Simulation summary

Q: What does r²SCAN+rVV10 shifted to the HSE06 gap give for C₃₀H₂₈Co₂N₆O₁₀ (P1̄)?
A: The n(589 nm) at 25° from c is 1.61, the refractive index n at 589 nm for polarisation normal to (100) is 1.79 and the principal refractive index at 589 nm (7° from b) is 1.86.

Task: estimate the r²SCAN+rVV10 shifted to the HSE06 gap result for Ba9La2S12 (C2/m).
Answer: refractive index n along [010] at λ = 589 nm 2.24, refractive index na at 589 nm 2.24 and refractive index at 589 nm normal to the ab plane 2.25

Task: estimate the r²SCAN shifted to the HSE06 gap result for Ni₃K₂S₄ (Fddd).
Answer: refractive index na at 589 nm 2.72, refractive index n along [010] at λ = 589 nm 2.72 and index of refraction for c-polarized light (589 nm) 2.63

Task: estimate the r²SCAN shifted to the HSE06 gap result for K₂H₃PO₈Se (Pc).
Answer: n(589 nm) at 18° from c 1.54, refractive index at 589 nm in a direction 56° from the a axis 1.56 and refractive index n along [010] at λ = 589 nm 1.58

Q: What does r²SCAN shifted to the HSE06 gap give for LuLi₃S₃ (R3̄)?
A: The ordinary refractive index at 589 nm is 2.20 and the index of refraction for c-polarized light (589 nm) is 2.22.

Task: estimate the r²SCAN shifted to the HSE06 gap result for Sm₃NaGeS₇ (P6₃).
Answer: ordinary refractive index at 589 nm 2.65 and index of refraction for c-polarized light (589 nm) 2.68

Task: estimate the r²SCAN+U shifted to the HSE06 gap result for RaCo₂(PO₄)₂·H₂O (C2).
Answer: n(589 nm) at 45° from c 1.69, refractive index n along [010] at λ = 589 nm 1.70 and refractive index at 589 nm in a direction 43° from the a axis 1.71

Task: estimate the r²SCAN+rVV10 shifted to the HSE06 gap result for C8H14O6 (P21).
Answer: refractive index na at 589 nm 1.53, refractive index n along [010] at λ = 589 nm 1.55 and refractive index at 589 nm normal to the ab plane 1.61